DFT results

We ran DFT (PBEsol) on Pb2SeTe in Pmc21 and found that its lattice constant a is 4.341 Å, its lattice constant b is 7.539 Å, its lattice constant c is 7.837 Å, its density is 8.040 g/cm³ and its mean distance to the nearest neighbour is 3.001 Å.